| Formula | Space group | Functional | Result |
|---|---|---|---|
| C16H15NOS | No. 1 | r²SCAN+rVV10 | mean Bader charge (C) 0.08 e; mean Bader charge (H) 0.05 e; mean Bader charge (O) -1.20 e; mean Bader charge (N) -1.06 e; mean Bader charge (S) 0.26 e |
| Cs3HgBr5 | Pnma | r²SCAN+rVV10 | mean Bader charge (Cs) 0.85 e; mean Bader charge (Hg) 0.66 e; mean Bader charge (Br) -0.64 e |
| BaIr4Bi12 | No. 204 | r²SCAN+rVV10 | mean Bader charge (Ba) 1.24 e; mean Bader charge (Ir) -0.85 e; mean Bader charge (Bi) 0.18 e |
| Sr2Ca3Sb4 | No. 14 | r²SCAN+rVV10 | mean Bader charge (Sr) 1.39 e; mean Bader charge (Ca) 1.38 e; mean Bader charge (Sb) -1.73 e |
| C7H5NO5Sr | No. 2 | r²SCAN+rVV10 | mean Bader charge (Sr) 1.71 e; mean Bader charge (C) 0.65 e; mean Bader charge (O) -1.29 e; mean Bader charge (N) -1.33 e; mean Bader charge (H) 0.31 e |
| MgV4AlC2 | No. 187 | r²SCAN | mean Bader charge (V) 0.69 e; mean Bader charge (Al) -0.35 e; mean Bader charge (C) -1.84 e |
| Sc2Ga3Sn3 | No. 47 | r²SCAN | mean Bader charge (Sc) 1.45 e; mean Bader charge (Ga) -0.46 e; mean Bader charge (Sn) -0.50 e |
| CsTl2AcCl6 | No. 146 | r²SCAN+rVV10 | mean Bader charge (Cs) 0.88 e; mean Bader charge (Tl) 0.75 e; mean Bader charge (Ac) 2.25 e; mean Bader charge (Cl) -0.77 e |
| Y2NiZn5 | No. 63 | r²SCAN | mean Bader charge (Y) 1.66 e; mean Bader charge (Ni) -1.08 e; mean Bader charge (Zn) -0.45 e |
| Sc4PtCu3 | No. 123 | r²SCAN | mean Bader charge (Sc) 1.55 e; mean Bader charge (Pt) -2.21 e; mean Bader charge (Cu) -1.32 e |
| Pd(NO3)2 | No. 14 | r²SCAN+rVV10 | mean Bader charge (Pd) 1.06 e; mean Bader charge (N) 0.90 e; mean Bader charge (O) -0.48 e |
| BaAu2Zn3 | P6/mmm | r²SCAN | mean Bader charge (Ba) 1.22 e; mean Bader charge (Au) -0.86 e; mean Bader charge (Zn) 0.17 e |
| Ti3GaC2 MAX phase | - | r²SCAN | mean Bader charge (Ti) 1.62 e; mean Bader charge (Ga) -0.94 e; mean Bader charge (C) -1.96 e |
| La3Zn22 | I41/amd | r²SCAN | mean Bader charge (La) 1.40 e; mean Bader charge (Zn) -0.19 e |
| LiPaSb2S6 | No. 146 | r²SCAN+rVV10 | mean Bader charge (Li) 0.91 e; mean Bader charge (Pa) 2.33 e; mean Bader charge (Sb) 1.32 e; mean Bader charge (S) -0.98 e |
| Ca2MgBi2 | P21/c | r²SCAN+rVV10 | mean Bader charge (Ca) 1.40 e; mean Bader charge (Mg) 1.48 e; mean Bader charge (Bi) -2.14 e |
| Na2OsO5(O2) | No. 4 | r²SCAN | mean Bader charge (Na) 0.90 e; mean Bader charge (Os) 2.90 e; mean Bader charge (O) -0.67 e |
| Zn3Al2 | No. 70 | r²SCAN | mean Bader charge (Zn) -0.40 e; mean Bader charge (Al) 0.59 e |
| CsMgSbTe3 | No. 11 | r²SCAN+rVV10 | mean Bader charge (Cs) 0.78 e; mean Bader charge (Mg) 1.59 e; mean Bader charge (Sb) 0.68 e; mean Bader charge (Te) -1.02 e |
| C9H4ClErN2O8 | No. 2 | r²SCAN+rVV10 | mean Bader charge (Er) 2.33 e; mean Bader charge (C) 0.60 e; mean Bader charge (O) -1.17 e; mean Bader charge (N) -1.28 e; mean Bader charge (H) 0.21 e; mean Bader charge (Cl) 3.39 e |
| SrCuAu4Ga2 | No. 166 | r²SCAN | mean Bader charge (Sr) 1.45 e; mean Bader charge (Cu) 0.35 e; mean Bader charge (Au) -0.73 e; mean Bader charge (Ga) 0.55 e |
| Na3LiSe2 | No. 115 | r²SCAN | mean Bader charge (Na) 0.82 e; mean Bader charge (Li) 0.90 e; mean Bader charge (Se) -1.68 e |
| La3Au4In4 | No. 71 | r²SCAN | mean Bader charge (La) 1.54 e; mean Bader charge (Au) -1.37 e; mean Bader charge (In) 0.21 e |
| CsKZnH4 | No. 63 | r²SCAN | mean Bader charge (Cs) 0.80 e; mean Bader charge (K) 0.84 e; mean Bader charge (Zn) 0.56 e; mean Bader charge (H) -0.55 e |
| Cs2RbPuCl6 | No. 14 | r²SCAN+U | mean Bader charge (Cs) 0.89 e; mean Bader charge (Rb) 0.87 e; mean Bader charge (Pu) 2.06 e; mean Bader charge (Cl) -0.78 e |
| MgHgSe2 | No. 12 | r²SCAN+rVV10 | mean Bader charge (Mg) 1.67 e; mean Bader charge (Hg) 0.43 e; mean Bader charge (Se) -1.05 e |
| CrAg7 | No. 225 | r²SCAN | mean Bader charge (Cr) 0.72 e; mean Bader charge (Ag) -0.10 e |
| Sr3La4Se8 | C2/m | r²SCAN+rVV10 | mean Bader charge (Sr) 1.46 e; mean Bader charge (La) 1.72 e; mean Bader charge (Se) -1.41 e |
| TlHI2 | No. 14 | r²SCAN+rVV10 | mean Bader charge (Tl) 0.61 e; mean Bader charge (H) 0.05 e; mean Bader charge (I) -0.33 e |
| Fr2Hg3Cl8 | Cm | r²SCAN+rVV10 | mean Bader charge (Fr) 0.89 e; mean Bader charge (Hg) 0.86 e; mean Bader charge (Cl) -0.55 e |
| VMn4Al3 | No. 123 | r²SCAN | mean Bader charge (V) 0.59 e; mean Bader charge (Mn) -0.49 e; mean Bader charge (Al) 0.46 e |
| Pd14CuSi | No. 38 | r²SCAN | mean Bader charge (Pd) -0.09 e; mean Bader charge (Cu) 0.31 e; mean Bader charge (Si) 0.92 e |